Au2O (Imma); AM05 (remark: doubtful: it relaxed to a cell whose proportions differ from the given one's by over 8%); volume: 16 Å³ per atom
HfY2Zn12Zr (P-6m2); PBEsol; volume: 17 Å³ per atom